First-principles data

Calculations on N,N-dimethylaniline adsorbed on bare Mo(110) (1.12 nm² cell) with transition-state theory on rev-vdW-DF2//r2SCAN+rVV10 (remark: this method missed its lab check on desorption) yield an Arrhenius parameter Ea of molecular desorption at 250 °C of 3.25 eV, a decadic logarithm of the molecular desorption rate constant in s⁻¹ at 150 °C of -18.6, a decadic logarithm of the molecular desorption rate constant in s⁻¹ at 250 °C of -11.1, a decadic logarithm of the molecular desorption rate constant in s⁻¹ at 350 °C of -6.1 and a decadic logarithm of the molecular desorption rate constant in s⁻¹ at 450 °C of -2.5. With transition-state theory on optB88-vdW//r2SCAN+rVV10, we obtain for bis(ethylcyclopentadienyl)ruthenium adsorbed on a full inhibitor layer of HCOOH (bound by HCOOH → CHO2* + ½ H2; 5.6 per nm²), less one molecule per cell, on TiN (100), bare (in-plane cell area 1.78 nm²) (remark: not checked against measurements; with estimated vibrations) an Arrhenius parameter Ea of molecular desorption at 250 °C of 0.97 eV, a decadic logarithm of the molecular desorption rate constant in s⁻¹ at 150 °C of 6.6, a decadic logarithm of the molecular desorption rate constant in s⁻¹ at 250 °C of 8.9 and a decadic logarithm of the molecular desorption rate constant in s⁻¹ at 350 °C of 10.4. Calculations on bis(cyclopentadienyl)cobalt adsorbed on a full inhibitor layer of acetic acid (bound by AcOH + OH* → C2H3O2* + H2O; 0.7 per nm²) on methylated amorphous SiO2 (a model of SiOCH), with 2.8 Si-CH3 and 1.4 OH per nm² (1.45 nm² cell) with transition-state theory on optB88-vdW//r2SCAN+rVV10 (remark: not checked against measurements; one patch of a glass that a learned potential made; the slab may have a lower form; with estimated vibrations) yield an Arrhenius parameter Ea of molecular desorption at 250 °C of 0.64 eV, a decadic logarithm of the molecular desorption rate constant in s⁻¹ at 150 °C of 8.6, a decadic logarithm of the molecular desorption rate constant in s⁻¹ at 250 °C of 10.0 and a decadic logarithm of the molecular desorption rate constant in s⁻¹ at 350 °C of 11.0. Calculations on aniline adsorbed on amorphous Al2O3 with 7.2 OH per nm² (1.11 nm² cell) with transition-state theory on ωB97M-V//r2SCAN+rVV10 (remark: not checked against measurements; one patch of a glass that a learned potential made; the slab has a lower form) yield an Arrhenius parameter Ea of molecular desorption at 250 °C of 1.41 eV, a decadic logarithm of the molecular desorption rate constant in s⁻¹ at 150 °C of 1.2, a decadic logarithm of the molecular desorption rate constant in s⁻¹ at 250 °C of 4.5, a decadic logarithm of the molecular desorption rate constant in s⁻¹ at 350 °C of 6.6 and a decadic logarithm of the molecular desorption rate constant in s⁻¹ at 450 °C of 8.2. Calculations on HfCl4 adsorbed on a full inhibitor layer of acetylacetone (enol) (bound by Hacac + NH2* → C5H7O2* + NH3; 3.4 per nm²) on NH2/NH-terminated amorphous Si3N4 (4.3 NH2/nm², 4.3 NH/nm²) (in-plane cell area 1.16 nm²) with transition-state theory on rev-vdW-DF2//r2SCAN+rVV10 (remark: not checked against measurements; one patch of a glass that a learned potential made; the slab has a lower form; with estimated vibrations) yield an Arrhenius parameter Ea of molecular desorption at 250 °C of 1.29 eV, a decadic logarithm of the molecular desorption rate constant in s⁻¹ at 150 °C of 3.4, a decadic logarithm of the molecular desorption rate constant in s⁻¹ at 250 °C of 6.3 and a decadic logarithm of the molecular desorption rate constant in s⁻¹ at 350 °C of 8.3. With transition-state theory on r2SCAN+rVV10, we obtain for (cyclopentadienyl)tris(dimethylamido)hafnium adsorbed on a full inhibitor layer of ethanethiol (bound by EtSH + OH* → C2H5S* + H2O; 3.3 per nm²) on amorphous HfO2 with 6.7 OH/nm² (in-plane cell area 1.19 nm²) (remark: not checked against measurements; one patch of a glass that a learned potential made; with estimated vibrations) an Arrhenius parameter Ea of molecular desorption at 250 °C of 0.77 eV, a log10(ν_des / s⁻¹) for desorption of the intact molecule at 250 °C of 19.1, a decadic logarithm of the molecular desorption rate constant in s⁻¹ at 150 °C of 9.9, a decadic logarithm of the molecular desorption rate constant in s⁻¹ at 250 °C of 11.7 and a decadic logarithm of the molecular desorption rate constant in s⁻¹ at 350 °C of 12.8. With transition-state theory on optB88-vdW//r2SCAN+rVV10, we obtain for RuO4 adsorbed on a full inhibitor layer of 1,2,4-triazole (bound by triazole → C2H3N3*; 3.8 per nm²) on clean (0001) facet of Ru (in-plane cell area 1.57 nm²) (remark: not checked against measurements; with estimated vibrations) an Arrhenius parameter Ea of molecular desorption at 250 °C of 2.41 eV, a decadic logarithm of the molecular desorption rate constant in s⁻¹ at 150 °C of -11.6, a decadic logarithm of the molecular desorption rate constant in s⁻¹ at 250 °C of -6.0 and a decadic logarithm of the molecular desorption rate constant in s⁻¹ at 350 °C of -2.3. With transition-state theory on optB88-vdW//r2SCAN+rVV10, we obtain for MoCl5 adsorbed on a full inhibitor layer of diethyl disulfide (bound by Et2S2 → 2 C2H5S*; 2.7 per nm²) on clean (110) facet of W (in-plane cell area 1.48 nm²) (remark: not checked against measurements; the inhibitors move aside, over an unknown barrier; with estimated vibrations) an Arrhenius parameter Ea of molecular desorption at 400 °C of 3.50 eV, a decadic logarithm of the molecular desorption rate constant in s⁻¹ at 250 °C of -15.1, a decadic logarithm of the molecular desorption rate constant in s⁻¹ at 400 °C of -7.6 and a decadic logarithm of the molecular desorption rate constant in s⁻¹ at 550 °C of -2.8.